AlHf₃CN (P3̄m1), point defect Hfᵢ⁰, simulation box of 48 atoms by r²SCAN+SOC -> density of states within about 0.4 eV of the Fermi level 0.329 states/eV per atom